crystal & case & method & remark & result \\
\hline
w-Al$_{0.67}$Sc$_{0.33}$N:(Ca,O) with Ca substituting 4.17% of cations and O substituting 4.17% of anions & fully relaxed, one Al$_{30}$Sc$_{16}$Ca$_2$N$_{46}$O$_2$ SQS, lowest unconstrained polarization switching pathway found for 48 f.u. & r²SCAN+rVV10 & - & volume per cation site (at the transition state) 23.37 Å³; c/a ratio (at the transition state) 1.449; calculated band gap (at the transition state) 2.67 eV \\
low-density amorphous structure of InGaZnO$_4$ at 5.53 grams per cubic centimetre & Ga atom (bonded to 4 O; 3.19 Å from the defect) at an O vacancy holding one H (charge -1; as H on metal; the missing O was bonded to 2 In and 1 Ga; nearest metals In at 1.4 Å, In at 2.1 Å, Ga at 2.7 Å, Ga at 3.2 Å and Zn at 3.2 Å) & LAK on r²SCAN geometries & such values missed their lab check; a learned potential made the glass; it may ionize in a larger cell; metals trap two of the electrons, and in HSE06 such forms are almost never as stable as charge +1 & quadrupole coupling C_Q of ⁷¹Ga -11.2 MHz \\
aqueous cleavage of the In-O bond of In(OH)2(H2O)-OZn(OH)(H2O)2 (a cluster model of an oxide of In, Ga, Zn or Sn, such as IGZO or ITO) by HF2⁻ & extra explicit waters: 3, etchant: 1 M, path: new group binds to the metal first & ωB97M-V/SMD//B3LYP-D4 & this method missed its lab check; the change with temperature is unreliable; the metal has fewer neighbors than in many solids, so may react far more easily than its film; the metal may hold too few waters; ωB97M-V's barriers on metals are below measured ones; forms with a further bridge, which can be much lower, were left out & Gibbs energy barrier at 80 °C (largest rise from the reactants or any minimum reached first) 35.8 kJ/mol; log10 of the Eyring rate per bond in s⁻¹ (80 °C, 1 mol/L of etchant) 7.6 \\
scission of CH$_3$CH(O)CH$_2$NCH$_2$* into CH$_3$CH(O)CH$_2$NCH* and H* on the (100) face of the δ phase of Ni$_2$Si terminated by Ni (axes b < a < c) & - & rev-vdW-DF2 & not checked against measurements & reaction energy (each species adsorbed separately) 0.06 eV \\